Computed values

* K4NaLiP18 in P1, temperature: 300: Boltzmann equation in PET-MAD, on a structure that the potential relaxed and DFT didn't directionally averaged lattice contribution to the thermal conductivity at room temperature (MLFF + BTE) 0.27 W m⁻¹ K⁻¹, κ<sub>ph</sub> at room temperature along the most thermally conductive direction, from the BTE using a machine learning potential (MLP) 0.29 W m⁻¹ K⁻¹, phonon thermal conductivity κ<sub>ph</sub> in the direction where it is lowest, from the Boltzmann equation with an ML potential at room temperature 0.25 W m⁻¹ K⁻¹, lattice thermal conductivity anisotropy ratio κ<sub>max</sub>/κ<sub>min</sub> at room temperature (BTE, machine-learned potential) 1.17, Tr(κ<sub>L</sub>)/3 of the isotope-pure crystal at room temperature from the phonon Boltzmann equation with an ML interatomic potential 0.27 W m⁻¹ K⁻¹, MLIP-predicted mean relative line width of the phonon modes at room temperature from the Peierls-Boltzmann equation 7.72 %